compound  symmetry  method  remark  formation energy referenced to the P4mm phases of Hg₂Mg₂S₃Te and Sn₂Mg₂S₃Te [meV/atom]
SnHgMg2S3Te  Imm2  HSE06  doubtful: it includes the strain energy of another functional's geometry  9.084